Computed values

Calculations on Ti4N3SO in Cm (-0.8% biaxial strain in the (001) plane) with DFT (r2SCAN) yield a calculated band gap of 0.0 eV.
Calculations on In₂Au₂S₃Te in C2, no. 5 with M06 yield a calculated band gap of 2.0 eV.